First-principles data

DFT-LDA predicts that a Sn-on-As substitution (SnAs) (site 2 of 2) in In$_{3}$N$_{2}$As in P3m1 (1/6 substitution) (remark: doubtful: it includes the strain energy of another functional's geometry) has a ΔE$_{sub}$ of 0.93 eV.